With r²SCAN, we obtain for a defect pair of an aluminum atom occupying a hafnium lattice site and a barium atom occupying a hafnium lattice site in baddeleyite-type HfO2 (charge -3) a Bader charge of O (one atom 4.1 Å from the defect's centre) of -1.35 e and a Bader charge of O (one atom 4.5 Å from the defect's centre) of -1.35 e.